Calculated properties

CrTiSiC3 in P3m1 by GGA-PBEsol → wavenumber of the lowest-lying optical phonon at the Brillouin zone centre (negative if imaginary) 81.84 cm^-1
MgGa2O4 in Cmcm by GGA-PBEsol → wavenumber of the lowest-lying optical phonon at the Brillouin zone centre (negative if imaginary) 52.41 cm^-1, average ε_∞ 4.204, static refractive index n(0) averaged over directions 2.050 [experiment: MgGa2O4 (spinel, Fd-3m): refractive index = 1.869 (single crystal, at 800 nm, ellipsometry)]
Ag2HgSnS2Se2 in Fmm2, biaxial ε_∥ = +1.2%, (001) plane by r²SCAN → wavenumber of the lowest-lying optical phonon at the Brillouin zone centre (negative if imaginary) 16.83 cm^-1
In4NAs2Bi in R3m by GGA-PBEsol → wavenumber of the lowest-lying optical phonon at the Brillouin zone centre (negative if imaginary) 20.49 cm^-1
Zn2Ag2Al in I4/mmm by PET-MAD-S 1.6 (machine-learned potential) → wavenumber of the lowest-lying optical phonon at the Brillouin zone centre (negative if imaginary) 57.02 cm^-1
BiSb3STe5 in Pm, +2.4% strain along [001], no Poisson relaxation by SevenNet-0+D3(BJ) (machine-learned potential) → wavenumber of the lowest-lying optical phonon at the Brillouin zone centre (negative if imaginary) 27.00 cm^-1
ZrV4W in F-43m, P = 9 GPa by HISS → wavenumber of the lowest-lying optical phonon at the Brillouin zone centre (negative if imaginary) 174.1 cm^-1
Be2Zn2TeS3 in Cm by GGA-PBEsol → wavenumber of the lowest-lying optical phonon at the Brillouin zone centre (negative if imaginary) 70.49 cm^-1
SnGe4C in P3m1 by HSE → wavenumber of the lowest-lying optical phonon at the Brillouin zone centre (negative if imaginary) 49.47 cm^-1
In2GaAlAs3P in Cm, +2% biaxial strain in the (001) plane by HSE → wavenumber of the lowest-lying optical phonon at the Brillouin zone centre (negative if imaginary) 57.94 cm^-1
BeCN2 in I-4m2, +2% uniaxial strain parallel to [001] by PET-OMat-S (machine-learned potential) → wavenumber of the lowest-lying optical phonon at the Brillouin zone centre (negative if imaginary) 350.9 cm^-1, average lattice thermal conductivity at 300 K 56.52 W/(m·K), κ_L perpendicular to c at 300 K 58.38 W/(m·K), c-axis lattice thermal conductivity at 300 K 52.78 W/(m·K), κ_l,avg (300 K, no isotope scattering) 56.65 W/(m·K)
CaPb2SnTe4 in P4/mmm, biaxial ε_∥ = +1.2%, (001) plane by r²SCAN → wavenumber of the lowest-lying optical phonon at the Brillouin zone centre (negative if imaginary) -55.15 cm^-1
VCrO2 in R-3m by SevenNet-l3i5 (machine-learned potential) (remark: not the ground state; doubtful: it relaxed to a cell whose proportions differ from the given one's by over 8%) → wavenumber of the lowest-lying optical phonon at the Brillouin zone centre (negative if imaginary) -434.1 cm^-1
RuPt in R-3m by GGA-PBEsol → wavenumber of the lowest-lying optical phonon at the Brillouin zone centre (negative if imaginary) 62.21 cm^-1
Sn3NiN in Cmcm by PET-OMat-S (machine-learned potential) → wavenumber of the lowest-lying optical phonon at the Brillouin zone centre (negative if imaginary) -248.8 cm^-1
Zn2Si2PAs3 in C2, +2% biaxial strain in the (001) plane by GGA-PBEsol → wavenumber of the lowest-lying optical phonon at the Brillouin zone centre (negative if imaginary) 80.26 cm^-1
SrLuO4 in Cm by MACE-MPA-0 (machine-learned potential) → wavenumber of the lowest-lying optical phonon at the Brillouin zone centre (negative if imaginary) 78.11 cm^-1
WPt3 in Pm-3m by HSE → wavenumber of the lowest-lying optical phonon at the Brillouin zone centre (negative if imaginary) 96.55 cm^-1
Al4C2SSe in I-4, +3.6% shear deformation between [100] and [001] by r²SCAN → wavenumber of the lowest-lying optical phonon at the Brillouin zone centre (negative if imaginary) 173.5 cm^-1, average ε_∞ 6.335, static refractive index n(0) averaged over directions 2.517
CaScZn4 in Pmmm, -1% biaxial strain in the (001) plane by PET-MAD-S 1.6 (machine-learned potential) → wavenumber of the lowest-lying optical phonon at the Brillouin zone centre (negative if imaginary) 91.55 cm^-1
Co3Si in Pm-3m, +1.5% biaxial strain parallel to (111), zero out-of-plane strain by r²SCAN (remark: doubtful: the run may have ended in a false, metastable or unconverged electronic or spin state) → wavenumber of the lowest-lying optical phonon at the Brillouin zone centre (negative if imaginary) 147.9 cm^-1
Heusler TiCo2Al, biaxial ε_∥ = +2.4%, (001) plane by GGA-PBEsol → wavenumber of the lowest-lying optical phonon at the Brillouin zone centre (negative if imaginary) 204.9 cm^-1
In3AlSb2As2 in R3m, +2.4% biaxial strain in the (0001) plane, other dimensions held by r²SCAN → wavenumber of the lowest-lying optical phonon at the Brillouin zone centre (negative if imaginary) 32.19 cm^-1
GaAl2As2Sb in I-4m2, P = 1.5 GPa by r²SCAN (remark: doubtful: the result may have an error that comes from the set-up or the analysis) → wavenumber of the lowest-lying optical phonon at the Brillouin zone centre (negative if imaginary) 74.11 cm^-1